BaMgSe4Zr (P4/nbm, No. 125); r2SCAN+SOC; theoretical bandgap: 2.66 eV
V9TiRe2 (Cmmm); DFT (PBEsol); atomic volume: 13.3 Å^3/atom
La2Rb2SSe3 (P3m1, No. 156), keeping the Cs2La2SSe3 lattice; HSE06 hybrid DFT; theoretical bandgap: 3.11 eV
MgRuNiAl (F-43m); HSE06 hybrid DFT; theoretical bandgap: 0.00 eV